Computed values

compound & space group & functional & ΔEf [eV per atom] & measured \\
\hline
cubic Ga4Rh3Fe & No. 229 & PBEsol & -0.6 & - \\
monoclinic ZnCaP2 & No. 11 & r2SCAN & -0.8 & - \\
BONH2 & P21 & HSE06+D3 & -1.2 & - \\
orthorhombic Ag2BaTe2 & No. 62 & r2SCAN+rVV10 & -0.9 & - \\
Ti2V7Ag3Cd4 & P4/mmm & PBEsol & 0.0 & - \\
cubic Al3Ca & No. 221 & r2SCAN & -0.1 & - \\
Rb3Y2ScSe6 & C2/m & r2SCAN & -2.0 & - \\
Heusler TiFe2Ge & - & r2SCAN & -0.3 & - \\
hexagonal lithium telluride (Li2Te) & No. 194 & HSE06+D3 & -1.1 & Li2Te (Fm-3m): formation enthalpy = -85 kcal/mol (298 K) \\
hexagonal TiZnLa3S7 & No. 173 & r2SCAN & -2.0 & - \\
cubic TaZr6N8 & No. 225 & r2SCAN & -1.8 & - \\
CsCu2NbTe4 & Ama2 & r2SCAN+rVV10 & -0.6 & - \\
tetragonal Ag3CuMg4Sb4 & No. 120 & r2SCAN+rVV10 & -0.2 & - \\
monoclinic PtB5P7O26 & No. 3 & r2SCAN & -2.3 & - \\
tetragonal GaAg2LaS4 & No. 121 & HSE06+D3 & -1.1 & - \\
Ca2CrRe2O12 & Pba2 & r2SCAN & -2.3 & - \\